Calculated properties

At the a mean-field microkinetic model on optB88-vdW//rev-vdW-DF2 (worse than guessing on published processes) level, Mo thermal ALD on Mo(110) with MoO2Cl2 as the precursor and N2H4 as the co-reactant (doses: 10 Pa for 2 s then 100 Pa for 10 s, with 5 s purges) (remark: this model missed its lab check; saturation is unsure, as dense layers rebuild the surface; no growth of Mo, with solid MoN favoured; that may be false, as this functional puts deposition too far uphill) shows a net per-cycle Mo growth at 200 °C of 0.00 atoms/nm², a net per-cycle Mo growth at 300 °C of 0.00 atoms/nm² and a net per-cycle Mo growth at 400 °C of 0.00 atoms/nm².